First-principles data

- amorphous SiO$_2$ bearing 1.4 free OH groups per nm², ligand transfer O* + PF5 → O-PF4* + F*, which hands F to a top Si atom (originally bonded to 4 O), 1.45 nm² supercell: rev-vdW-DF2//r2SCAN+rVV10 (remark: not checked against measurements; one patch of a glass that a learned potential made; the site is in a strained three-membered ring; the surface is metastable, as it has a lower form) E$_{ads}$ of the reactant prior to reaction (more negative = stronger binding) -0.44 eV